Within PET-OMAD-S (machine-learned potential), rutile O2W [P4_2/mnm, No. 136] ((001) plane strained biaxially by -1.2%) is found to have an energy difference ΔE with respect to the unstrained lattice of 5.663 meV atom⁻¹ and an average in-plane stress (tensile positive) of -6.809 GPa.

Within rigid-ion Morse (force field), ordered Mg0.5Zn0.5O [P4/mmm, No. 123] ((001) plane strained biaxially by +1%) is found to have an energy difference ΔE with respect to the unstrained lattice of 1.852 meV atom⁻¹ and an average in-plane stress (tensile positive) of 3.105 GPa.

CuPt-ordered GaAlAs2 [R3m] (+3.6% uniaxial strain along [0001]) was studied in PBEsol, where its energy difference ΔE with respect to the unstrained lattice equals 11.27 meV atom⁻¹ and its uniaxial stress (tension positive) equals 4.385 GPa.

Within LDA, Br2Cl2GaIn [C2/m, No. 12] ((100) plane strained biaxially by +1%) is found to have an energy difference ΔE with respect to the unstrained lattice of 0.937 meV atom⁻¹ and an average in-plane stress (tensile positive) of 0.595 GPa.

HfN6Ti5 [C2/m, No. 12] (under uniaxial strain of -1.6% in the [100] direction) was studied in GFN1-xTB (tight binding), where its energy difference ΔE with respect to the unstrained lattice equals 2.024 meV atom⁻¹ and its uniaxial stress (tension positive) equals -4.825 GPa.

Within MEAM (force field), Fe5MnNi6 [P4/mmm, No. 123] ((001) plane strained biaxially by -3%) is found to have an energy difference ΔE with respect to the unstrained lattice of 23.02 meV atom⁻¹ and an average in-plane stress (tensile positive) of -11.11 GPa.

Ba2FeNbO6 [Amm2, No. 38] ((001) plane strained biaxially by -0.5%) was studied in CHGNet 0.3.0 (machine-learned potential), where its energy difference ΔE with respect to the unstrained lattice equals 0.420 meV atom⁻¹ and its average in-plane stress (tensile positive) equals -0.960 GPa.

ordered Sn0.1Ge0.1Si0.8 [R3m, No. 160] ((0001) plane strained biaxially by -0.75%) was studied in PBE, where its energy difference ΔE with respect to the unstrained lattice equals 1.314 meV atom⁻¹ and its average in-plane stress (tensile positive) equals -1.218 GPa.

ordered GaP0.4As0.6 [I-4m2, No. 119] (under uniaxial strain of +0.5% in the [100] direction) was studied in PET-OMAD-S+D3(BJ) (machine-learned potential), where its energy difference ΔE with respect to the unstrained lattice equals 0.191 meV atom⁻¹ and its uniaxial stress (tension positive) equals 0.559 GPa.

Within PET-OMat-S (machine-learned potential), Bi2O5Si [Cmc2_1, No. 36] (sheared by +1.2% between the [001] and [100] axes) is found to have an energy difference ΔE with respect to the unstrained lattice of 0.248 meV atom⁻¹ and a stress in shear of 0.487 GPa.

cubic perovskite KNbO3 (-2.25% equibiaxial strain in (110), other strain components zero) was studied in SevenNet-0+D3(BJ) (machine-learned potential), where its energy difference ΔE with respect to the unstrained lattice equals 18.52 meV atom⁻¹ and its average in-plane stress (tensile positive) equals -10.65 GPa.

Within PET-OMAD-S (machine-learned potential), Ga3P2Sb [P3m1, No. 156] (-3% equibiaxial strain in (0001), other strain components zero) is found to have an energy difference ΔE with respect to the unstrained lattice of 21.89 meV atom⁻¹ and an average in-plane stress (tensile positive) of -5.470 GPa.

Within r2SCAN, AuCuSn2 [P3m1, No. 156] (under uniaxial strain of +1% in the [0001] direction) (remark: doubtful) is found to have an energy difference ΔE with respect to the unstrained lattice of 0.915 meV atom⁻¹.

Within PBEsol, BiNa6P [P-6m2, No. 187] ((0001) plane strained biaxially by +0.75%) is found to have an energy difference ΔE with respect to the unstrained lattice of 0.281 meV atom⁻¹ and an average in-plane stress (tensile positive) of 0.427 GPa.

Within PET-OMat-S (machine-learned potential), GePt6Si2 [P-62m, No. 189] ((0001) plane strained biaxially by -1%) is found to have an energy difference ΔE with respect to the unstrained lattice of 1.445 meV atom⁻¹ and an average in-plane stress (tensile positive) of -1.572 GPa.

Within Stillinger-Weber (force field), Hg5SSe4 [R3m] (+2% uniaxial strain along [0001], other dimensions held) is found to have an energy difference ΔE with respect to the unstrained lattice of 2.916 meV atom⁻¹ and a uniaxial stress (tension positive) of 1.685 GPa.

K2NbO6Sb [Pmm2, No. 25] (-3% equibiaxial strain in (100), other strain components zero) was studied in PET-OMat-S (machine-learned potential), where its energy difference ΔE with respect to the unstrained lattice equals 28.81 meV atom⁻¹ and its average in-plane stress (tensile positive) equals -12.93 GPa.

HfMoN4V2 [P2/m, No. 10] ((001) plane strained biaxially by -1.6%) was studied in SevenNet-l3i5 (machine-learned potential), where its energy difference ΔE with respect to the unstrained lattice equals 7.715 meV atom⁻¹ and its average in-plane stress (tensile positive) equals -8.447 GPa.

Within PBE, ordered Hf0.25Zr0.75O2 [C222, No. 21] ((001) plane strained biaxially by +2.25%) is found to have an energy difference ΔE with respect to the unstrained lattice of 7.735 meV atom⁻¹ and an average in-plane stress (tensile positive) of 3.805 GPa.

BCT-OZn ((001) plane strained biaxially by -0.5%) was studied in PW91, where its energy difference ΔE with respect to the unstrained lattice equals 0.249 meV atom⁻¹ and its average in-plane stress (tensile positive) equals -0.761 GPa.

Within EAM (force field), Al3Ni [R-3m, No. 166] ((0001) plane strained biaxially by -0.75%) is found to have an energy difference ΔE with respect to the unstrained lattice of 0.988 meV atom⁻¹ and an average in-plane stress (tensile positive) of -1.537 GPa.

BiMgSbSe4 [C2/m, No. 12] (under uniaxial strain of +2% in the [100] direction) was studied in MACE-MPA-0+D3(BJ) (machine-learned potential), where its energy difference ΔE with respect to the unstrained lattice equals 1.389 meV atom⁻¹ and its uniaxial stress (tension positive) equals 0.854 GPa.

Within PBE, NbO5Ta [Pmn2_1, No. 31] (+2.4% equibiaxial strain in (001), other strain components zero) is found to have an energy difference ΔE with respect to the unstrained lattice of 15.34 meV atom⁻¹ and an average in-plane stress (tensile positive) of 7.066 GPa.

rock-salt LiCl [Fm-3m] (+2% biaxial strain in the (110) plane) was studied in r2SCAN, where its energy difference ΔE with respect to the unstrained lattice equals 2.943 meV atom⁻¹ and its average in-plane stress (tensile positive) equals 1.459 GPa.